r2SCAN+D3(BJ) run on Th3Pt4 (space group R-3) finished: average DOS within approximately ±0.4 eV of the Fermi level = 0.608 states/eV per atom
r²SCAN run on LuCo2Ge2 (space group I4/mmm), In atom occupying a Ge lattice site, 1/10 substitution finished: average DOS within approximately ±0.4 eV of the Fermi level = 0.540 states/eV per atom
PBEsol run on Pd5AuIn4 (space group P4/mmm), Li atom occupying an Au lattice site, 1/4 substitution finished: average DOS within approximately ±0.4 eV of the Fermi level = 0.343 states/eV per atom
rVV10 run on HfTiSe3Te (space group P21/m) (remark: doubtful: the average over energy may be far from the value at the Fermi level itself, and can even change the other way) finished: average DOS within approximately ±0.4 eV of the Fermi level = 0.415 states/eV per atom
r²SCAN run on NbWS3Te (space group Pm), neutral missing Nb atom, 36-atom simulation cell finished: average DOS within approximately ±0.4 eV of the Fermi level = 0.434 states/eV per atom
HSE12 run on V2CrMn (space group P4/mmm), Zn atom occupying a Mn lattice site, 1/8 substitution finished: average DOS within approximately ±0.4 eV of the Fermi level = 0.460 states/eV per atom
vdW-DF2 run on Hf3Ti2Ge3 (space group P63/mcm) finished: average DOS within approximately ±0.4 eV of the Fermi level = 0.659 states/eV per atom
HSE06 run on Ca3PdAl3Ge2 (space group P31m) finished: average DOS within approximately ±0.4 eV of the Fermi level = 0.312 states/eV per atom
HSE06 run on Ca3In12Sn (space group P4/mmm) finished: average DOS within approximately ±0.4 eV of the Fermi level = 0.427 states/eV per atom
PBEsol run on TiCu2Al (space group Fm-3m), Hf substituting for Ti, 1 in 8 finished: average DOS within approximately ±0.4 eV of the Fermi level = 0.448 states/eV per atom
SCAN+rVV10 run on Ru9Ir (space group P-6m2), Au atom occupying a Ru lattice site (site 3 of 5), x_Au = 2.78% (remark: doubtful: the average over energy may be far from the value at the Fermi level itself, and can even change the other way) finished: average DOS within approximately ±0.4 eV of the Fermi level = 0.797 states/eV per atom
PBEsol run on La2Ni2SbP (space group P-6m2), Pt substituting for Ni (next to 3 Sb), 1 in 8 finished: average DOS within approximately ±0.4 eV of the Fermi level = 0.569 states/eV per atom
PBEsol run on FeNi6Zn (space group P4/mmm), neutral missing Ni atom (next to 2 Fe, 8 Ni and 2 Zn), 32-atom simulation cell finished: average DOS within approximately ±0.4 eV of the Fermi level = 0.973 states/eV per atom, spin polarisation in the vicinity of the Fermi level = -36.79 %, net spin magnetic moment per cell = 21.53 μ_B, largest single-site spin moment (m_max) = 2.801 μ_B
PBEsol run on ScIr2In (space group P4/mmm) finished: average DOS within approximately ±0.4 eV of the Fermi level = 0.232 states/eV per atom
HSE06 run on Ti4NbMo3C4 (space group R3m), neutral Nb-on-Mo antisite, 24-atom cell finished: average DOS within approximately ±0.4 eV of the Fermi level = 0.573 states/eV per atom
HSE06+D3(BJ) run on Ti3S4Te2 (space group C2/m) finished: average DOS within approximately ±0.4 eV of the Fermi level = 0.220 states/eV per atom